First-principles data

monoclinic CdHg$_{5}$STe$_{5}$ (Cm), neutral antisite Te on the Hg sublattice (site 2 of 5), periodic cell with 36 atoms by r2SCAN → theoretical energy gap between occupied and unoccupied states 0.170 eV
tetragonal C$_{4}$HfNb$_{2}$V (100) (I4/mmm), film thickness 11.1 Å by optPBE-vdW → electronic density of states near the Fermi level (within about 0.2 eV) 0.461 states/eV per atom